Computed values

Crystal	Space group	System	Method	Remark	Result
NbAs	I41md	free-standing 0.69 nm thick (100) film, 4 atomic layers, with 2.4 O atoms/nm² adsorbed in an ordered layer on the top face, 300 K, current along [001]	PBEsol + non-self-consistent spin-orbit coupling on rescaled r²SCAN geometries	not checked against measurements; a slightly lower magnetic state may exist; for the clean film: a slightly lower magnetic state may exist	ratio to the clean film's ballistic conductance (along the same crystal direction) 0.689
hexagonal La2O3	P-3m1	C on O's site, net spin 1 μB at charge +3 and 2 μB at charge +2, in a metastable form at charge +3	DFT (r2SCAN)	one charge is never the lowest (negative U); such values missed their lab check	emission width at 0 K (electron capture at charge +3) 0.47 eV
Rh(acac)(CO)2 adsorbed on Rh(211) precovered with 4.5 Si per nm²	-	1.78 nm² cell, acac: acetylacetonate	rev-vdW-DF2	-	longest C-O bond length within the adsorbate 1.45 Å; Rh-O bond length within the adsorbate 2.18 Å; longest Rh-C bond length within the adsorbate 2.16 Å
Si(111):Cl with a single Cl on every topmost Si atom	-	surface Si atom (bonded to 3 Si, and to F of the adsorbate; 1.3 Å below the adsorbate-free surface's top heavy atom) beside reacted F2 (split into 2 × F (on Si)), adsorbate coverage of 0.87 per nm²	PBEsol ΔSCF on r²SCAN+rVV10 geometries	other products may be lower	core-level Si 2p3/2 binding energy (from the vacuum level of the adsorbate-free surface, calibrated to one measured line) 105.81 eV; core-level Si 2p3/2 binding-energy shift (relative to the substrate's own line) 0.68 eV
loss of one H atom from adsorbed Ir(CH2CHCH2)(CO)3 to the Ir(111) surface, leaving Ir(CH2CHCH)(CO)3* and H*, at a NH precoverage of 5.6 per nm²	-	lateral cell area: 1.61 nm²	r²SCAN+rVV10//rev-vdW-DF2	the same calculation in rev-vdW-DF2 missed its lab check on clean surfaces' barriers; the layer has a lower arrangement that the search missed; the barrier may be far too high, as the path may not begin at the reactant's lowest pose; the layer rearranges into a higher form than its reference, and a lower one may exist; the search may have missed a lower arrangement of the layer; the clean surface was searched harder than the layer	energy of the transition state less that on the clean surface, both relative to the gas 1.22 eV
W-doped Σ7 (321)[-111] symmetric tilt grain boundary in fcc Cu	-	solute concentration at the boundary of 1 atom/0.96 nm²	DFT (PBEsol)	only its sign in r2SCAN was checked against measurements	Rice-Wang change in the work of separation per solute atom (negative if embrittling) (solute at its most stable site on either fracture surface) 0.07 eV
Zn4SeS3	P-43m	point defect Sn_Se, alloy with an ordered atomic arrangement	hybrid DFT (HSE06)	-	emission width at 300 K (electron capture at charge +1) 0.40 eV
otherwise clean AlAs(110)	-	reaction Cl* + H* → HCl(g) (recombinative desorption) at two bonded surface atoms (Al-Cl and As-H), lateral cell size 1.36 nm²	transition-state theory on HSE06-D3(BJ)//r²SCAN+rVV10	r2SCAN+rVV10 missed its lab check on barriers; the products lie above the transition state	log10 of the rate constant of crossing the barrier in s⁻¹ (400 °C) 2.0; log10 of the rate constant of crossing the barrier in s⁻¹ (550 °C) 4.1; log10 of the rate constant of crossing the barrier in s⁻¹ (700 °C) 5.5
Si0.5Ge0.5(100)-p(2×2) (clean, asymmetric-dimer model)	-	O atom (bonded to H and C) of intact adsorbed acetylacetone (enol), adsorbate coverage of 0.82 per nm²	PBEsol ΔSCF on r²SCAN+rVV10 geometries	not checked against measurements; one random arrangement of the alloy	core-level O 1s binding-energy shift (relative to O bonded to H and C in gaseous Hacac) -1.71 eV
diffusion of the interstitial O along the Σ5 (210)[001] symmetric tilt grain boundary in fluorite NiSi2	-	-	DFT (r2SCAN)	not checked against measurements; some host atoms leave their sites in the lowest form	segregation energy from the same defect in bulk NiSi2 (negative if bound) -2.06 eV
Ge(100)-(2×1), SH + H on every dimer, non-alternating (all SH on the same side of the dimer row)	-	reaction S-H* + TiCl4 → S-TiCl3* + HCl (first ligand exchange), lateral cell area of 1.28 nm²	HSE06-D3(BJ)//r²SCAN+rVV10	r2SCAN+rVV10 missed its lab check on barriers	activation barrier (from the adsorbed state) 0.80 eV; transition-state energy (relative to the separated reactants) 0.13 eV; reverse barrier (from the adsorbed products) 0.07 eV; overall barrier (largest rise from any state to a later one, desorption included) 0.80 eV
C-doped BP (F-43m, 6.7×10²⁰ cm⁻³, 1.56% of B sites substituted)	-	neutral dopants in a periodic supercell, undoped r2SCAN lattice parameters, without SOC	LAK on r²SCAN geometries	not checked against measurements	Fermi level above the conduction band edge (undoped host with as many electrons in rigid bands) 0.188 eV; density of states at the Fermi level (undoped host with as many electrons in rigid bands) 5.4e+21 per eV per cm³
amorphous multicomponent oxide with In, Ga and Zn cations in a mole ratio of 1:1:2	-	metal with the most spin at an O vacancy (charge +1)	DFT (r2SCAN)	not checked against measurements; a learned potential made the glass; this method's Ga and In couplings were 30 to 70% too small in two measured radicals; the isotropic part lacks core polarization; such forms are almost never the stable ones; some sites may ionize in a larger cell; some sites aren't minima in HSE06	isotropic ⁶⁹Ga hyperfine coupling (mean over 18 sites where that is Ga) 1362 MHz; isotropic ⁶⁹Ga hyperfine coupling (lowest of 18 sites where that is Ga) 725 MHz; isotropic ⁶⁹Ga hyperfine coupling (highest of 18 sites where that is Ga) 2021 MHz; scatter (1σ) of the isotropic ⁶⁹Ga hyperfine coupling (over 18 sites where that is Ga) 420 MHz
O-vacancy defect near the interface of an amorphous La2O3 film on amorphous SiO2	-	1.2 Å into the amorphous SiO2 from interface 1, total charge 0, reaction: Si-Si + a free H atom → Si• + H-Si, or a bridge of H	r²SCAN+rVV10	one path at one site in one model; may include a change elsewhere in the stack; the start is hardly a minimum; not checked against measurements	forward barrier 0.01 eV; reaction energy (final less initial state) -1.24 eV
bare TiN(100) surface	-	Ga atom (bonded to Cl, and to Ti of the surface) of intact adsorbed GaCl3, adsorbate coverage of 0.86 per nm²	RPBE ΔSCF on r²SCAN+rVV10 geometries	its lab check passed, but had no case like this; partly dissociated, with a bond stretched by over 18%; its calibration, in a metal, may not carry over; at best metastable, as a reacted form is lower	core-level Ga 2p3/2 binding energy (from the Fermi level, calibrated to one measured line) 1117.21 eV
magnesium zinc oxide MgZnO2	Pmc21	point defect Pd_Zn, alloy with an ordered atomic arrangement	DD-RSH-CAM	-	zero phonon line (electron capture at charge +1) 3.14 eV; relaxation energy (electron capture at charge +1) 1.02 eV; mean phonon energy (electron capture at charge +1) 75 meV; lower bound on the Huang Rhys factor (electron capture at charge +1) 13.6; classical barrier to nonradiative capture (electron capture at charge +1) 1.10 eV; emission peak if radiative (electron capture at charge +1) 2.12 eV
Mo2C	Pbcn	interstitial N, most stable site, N taken from NH3 with release of H2	PBEsol on rescaled r²SCAN geometries	not checked against measurements; the lowest interstitial has a host atom off its site, which may take a high barrier to reach; in the undisturbed crystal it would dissolve less, bind to vacancies more strongly and perhaps move faster	solution energy (without zero-point energy) 1.57 eV; solution energy (with zero-point energy from r2SCAN) 1.15 eV
Zn2SnO4	P4122	W on Sn's site, in the growth that favours it most, with chemical potentials relative to the elements of -1.16 eV for W and 0 eV for Sn	r²SCAN with HSE06 band edges + a polaron self-interaction correction	not checked against measurements	formation energy with Fermi level at valence band top (charge +1) -2.37 eV
niobium nitride Nb4N3	I4/mmm	point defect Pt_N, lowest-energy inequivalent site	PBEsol on r²SCAN geometries	not checked against measurements	solution energy (against bulk Pt and N2) 6.84 eV
aqueous species Ru(C5H7O2)2(H2O)2⁺	-	octahedral, doublet, ligand bound by 4 carbonyl O; ligand, in any protonation state: acetylacetonate	B3LYP-D4/C-PCM with no outer waters	-	O-H bond length of the most positive H 0.973 Å; zero-point energy 725.0 kJ/mol; coordination number of Ru 6
the reaction Mo(C6H6)(CO)3* → Mo(cyclo[CCHCHCHCHCH])(CO)3* + H* on Mo(110) precovered with 11.4 O per nm²	-	1.75 nm² cell	RPBE//rev-vdW-DF2	the layer has a lower arrangement that the search missed; the layer rearranges into a higher form than its reference, and a lower one may exist; any barrier to entering the layer is left out	energy of the transition state relative to the gas-phase reactant 3.16 eV
bare SnO2(110) in the rutile structure	-	ordered monolayer of the thiol C6H5F9S (R-SH → RS* + H*, R = 1H,1H,2H,2H-perfluorohexyl, H* on a surface anion)	r²SCAN+rVV10 on rev-vdW-DF2 geometries	not checked against measurements; sensitive to the slab's thickness; a small difference, which magnifies errors	reaction energy per added molecule (on going from 1.86 to 2.33 per nm², negative if favourable) -2.6 eV; reaction energy per added molecule (on going from 2.33 to 3.11 per nm², negative if favourable) -2.3 eV
monoclinic ZrO2	-	Nb_Zr–N_O, charge +1, spin 1/2, on the O site with 3 Zr at a mean 2.09 Å, about C1 symmetry, nucleus: Zr with 6 O at 2.06 to 2.25 Å and 1 N at 2.19 Å, 2.19 Å from the atom with the most spin	DD-PBE0 on HSE06 geometries	hardly checked against measurements for such a metal; this charge is never the stable one; the isotropic part lacks core polarization	axial ⁹¹Zr hyperfine coupling b (A∥ = a + 2b) -1.22 MHz
Ag	Fm-3m	solute Sb atoms	RPBE on r²SCAN geometries	the same calculation in r2SCAN missed its lab check on differences between solutes	equilibrium activation energy of diffusion by vacancies, from its most stable site 1.03 eV